Compound & Symmetry & System & Theory & Remark & Result \\
\hline
ScAl$_2$N$_3$ & I$\bar{4}$m2, #119 & -2.25% strain along [100], no Poisson relaxation & DFT-r2SCAN & - & average distance from each atom to its closest neighbor 1.923 Å; smallest first-neighbour distance of nitrogen 1.891 Å; maximum distance from N to its first-shell neighbors 2.065 Å \\
RhAu$_2$Zn$_3$ & P4/mmm, #123 & constrained to the RhNi$_2$Zn$_3$ lattice & DFT-r2SCAN & - & average distance from each atom to its closest neighbor 2.494 Å; average of the 14 shortest interatomic distances from the Au site 2.695 Å \\
IrInO4 & I41md & on the lattice of IrAlO4 & DFT-r2SCAN & - & average distance from each atom to its closest neighbor 1.860 Å; average of the 6 shortest interatomic distances from the In site 1.979 Å \\
Mg$_5$CdO$_6$ & Amm2, #38 & constrained to the Mg$_5$ZnO$_6$ lattice & DFT-r2SCAN & - & average distance from each atom to its closest neighbor 1.971 Å; average of the 5 shortest interatomic distances from the Cd site 2.145 Å \\
AuInTe$_4$ & C2/m, #12 & (001) plane strained biaxially by +3%, remaining dimensions unchanged & DFT-PBEsol & - & average distance from each atom to its closest neighbor 2.809 Å; smallest first-neighbour distance of indium 2.959 Å; maximum distance from In to its first-shell neighbors 2.999 Å \\
TiPdCu & I4mm, #107 & constrained to the HfPdCu lattice & DFT-r2SCAN & - & average distance from each atom to its closest neighbor 2.737 Å; average of the 10 shortest interatomic distances from the Ti site 2.765 Å \\
PoTeSe$_4$ & P2/m, #10 & [100], [010] shear strain component = +3.6% & r²SCAN+D3(BJ) & - & average distance from each atom to its closest neighbor 2.827 Å; smallest first-neighbour distance of polonium 2.866 Å; maximum distance from Po to its first-shell neighbors 2.888 Å \\
alpha-trisilicon tetranitride & - & [0001], [11$\bar{2}$0] shear strain component = +6.75% & DFT-r2SCAN & - & average distance from each atom to its closest neighbor 1.725 Å; smallest first-neighbour distance of silicon 1.702 Å; maximum distance from Si to its first-shell neighbors 1.767 Å \\
copper aluminium disulphide & P6$_3$/mmc, #194 & +2.4% strain along [11$\bar{2}$0], no Poisson relaxation & DFT-r2SCAN & - & average distance from each atom to its closest neighbor 2.206 Å; smallest first-neighbour distance of sulfur 2.138 Å; maximum distance from S to its first-shell neighbors 2.138 Å \\
ceria (ceric oxide) & - & +2.4% strain along [110], no Poisson relaxation & DFT-r2SCAN & - & average distance from each atom to its closest neighbor 2.354 Å; smallest first-neighbour distance of cerium 2.354 Å; maximum distance from Ce to its first-shell neighbors 2.390 Å \\
TiTa2C2 & Immm & on the lattice of HfTa2C2 & DFT-r2SCAN & - & average distance from each atom to its closest neighbor 2.197 Å; average of the 4 shortest interatomic distances from the Ti site 2.268 Å \\
FrGaO2 & I-42d & -3.6% biaxial strain in the (001) plane, other dimensions held & DFT-r2SCAN & - & average distance from each atom to its closest neighbor 2.126 Å; smallest first-neighbour distance of gallium 1.820 Å; maximum distance from Ga to its first-shell neighbors 1.820 Å \\
strontium zinc oxysulfide & P6$_3$mc, #186 & constrained to the BaZnOS lattice & DFT-r2SCAN & - & average distance from each atom to its closest neighbor 2.198 Å \\
barium titanium trisulfide & R$\bar{3}$c, #167 & constrained to the BaHfS$_3$ lattice & DFT-HSE06 & - & average distance from each atom to its closest neighbor 2.657 Å; average of the 6 shortest interatomic distances from the Ti site 2.502 Å \\
Ga$_2$BiSbO$_8$ & Immm, #71 & constrained to the Al$_2$BiSbO$_8$ lattice & DFT-r2SCAN & - & average distance from each atom to its closest neighbor 1.951 Å; average of the 6 shortest interatomic distances from the Ga site 1.954 Å \\
Ruddlesden-Popper Sr3Fe2O6 & I4/mmm & +1.5% shear strain between [001] and [110] & DFT-r2SCAN & not the ground state & average distance from each atom to its closest neighbor 2.088 Å; smallest first-neighbour distance of iron 1.893 Å; maximum distance from Fe to its first-shell neighbors 1.975 Å \\